Q: What does PBEsol ΔSCF on r2SCAN+rVV10 geometries give for a surface Hf atom (bonded to 6 O, and to O of the adsorbate; 1.9 Å below the adsorbate-free surface's top heavy atom; one of 2 alike) beside intact adsorbed 2,2,6,6-tetramethyl-3,5-heptanedione (enol) on hydroxylated monoclinic HfO2(-111), with 2.3 terminal OH and 2.3 bridging OH per nm² (coverage 0.57 per nm²) (remark: its lab check passed, but had no case like this; at best metastable, as a reacted form is lower; less sure for a transition metal in a compound)?
A: The hafnium 4f7/2 core-electron binding energy shift (ΔCEBE) from the same level in the substrate is 0.15 eV.